Calculated properties

Q: What does r2SCAN+rVV10 with HSE06 band edges give for Cmcm YGe(010) on R3m BaTiO3(11-20) (remark: this method failed a lab check: a barrier's change between two metals on one substrate)?
A: The electron barrier is 0.216 eV and the hole barrier is 3.45 eV.

Q: What does r2SCAN+rVV10 give for Zr3O (11-23) grown on NiSi (111)?
A: The shortest distance across is 1.95 Å.

Q: What does r2SCAN+rVV10 give for Fm-3m VN(100) on I4/mmm NbGa3(001)?
A: The work of separation is 1.91 J/m², the shortest distance across is 2.20 Å and the contact potential is -0.833 eV.

Q: What does r2SCAN+rVV10 with HSE06 band edges give for a GaAs (110)/B (11-20) junction, coincidence cell 2?
A: The valence offset (film less substrate) is -0.730 eV and the conduction offset (film less substrate) is -1.48 eV.